{"compound": "reactant complex of the gas-phase addition Nb((CH3)3CN)(N(CH3)2)3 + BCl3 → Nb(BCl2NC(CH3)3)(N(CH3)2)3Cl", "system": "multiplicity = 1", "method": "ωB97M-V//ωB97X-D3(BJ)", "remark": "not checked against measurements", "enthalpy change from the free reactants at 298 K [kJ mol⁻¹]": -184.6}
{"compound": "pre-reaction complex for the gas-phase abstraction reaction Al(CH3)2Cl + Br → Al(CH2)(CH3)Cl + HBr", "system": "multiplicity: doublet", "method": "r2SCAN-D4//ωB97X-D3(BJ)", "remark": "not checked against measurements", "enthalpy change from the free reactants at 298 K [kJ mol⁻¹]": -145.6}
{"compound": "the product complex of the gas-phase protolysis V(N(CH3)2)4 + HCOOH → V(N(CH3)2)3(HCOO) + HN(CH3)2", "system": "doublet", "method": "PBE0-D3(BJ)//ωB97X-D3(BJ)", "remark": "not checked against measurements", "enthalpy change from the free reactants at 298 K [kJ mol⁻¹]": -87.2}
{"compound": "initial complex of WH2(O)F2 with SiH4 on the gas-phase ligand-exchange pathway to WH3(O)F + SiH3F", "system": "multiplicity = 1", "method": "ωB97M-V//ωB97X-D3(BJ)", "remark": "not checked against measurements", "enthalpy change from the free reactants at 298 K [kJ mol⁻¹]": -7.1}
{"compound": "reactant complex of the gas-phase oxidative addition Rh(EtCp)(CO) + H2O → RhH(EtCp)(OH)(CO)", "system": "multiplicity = 1", "method": "r2SCAN-D4//ωB97X-D3(BJ)", "remark": "not checked against measurements", "enthalpy change from the free reactants at 298 K [kJ mol⁻¹]": -76.2}
{"compound": "the product complex of the gas-phase ligand exchange Sn(N(CH3)2)4 + BH3 → SnH(N(CH3)2)3 + BH2N(CH3)2", "system": "singlet", "method": "r2SCAN-D4//ωB97X-D3(BJ)", "remark": "not checked against measurements", "enthalpy change from the free reactants at 298 K [kJ mol⁻¹]": -245.3}
{"compound": "product complex of the gas-phase silylation Cu(iPr-amd) + Si2Cl6 → Cu(SiCl3) + SiCl3N(C(CH3)(NCH(CH3)2))(CH(CH3)2)", "system": "singlet; iPr-amd: N,N'-diisopropylacetamidinate", "method": "ωB97M-V//ωB97X-D3(BJ)", "remark": "not checked against measurements", "enthalpy change from the free reactants at 298 K [kJ mol⁻¹]": -240.6}
{"compound": "the reactant complex of the gas-phase ligand exchange Hf(CH3)3Cl + Al(CH3)3 → Hf(CH3)4 + Al(CH3)2Cl", "system": "singlet", "method": "ωB97M-V//ωB97X-D3(BJ)", "remark": "not checked against measurements", "enthalpy change from the free reactants at 298 K [kJ mol⁻¹]": -72.0}